r²SCAN+rVV10 predicts that rhombohedral Na2Li2CaP2 (R-3m, rhombohedral) has a V/N of 19.3 Å3/atom. G0W0 from r²SCAN gives orthorhombic Cs2LiVO4 (Cmc2_1, orthorhombic) a calculated Eg,dir − Eg (G0W0, no excitonic effects) of 0.08 eV.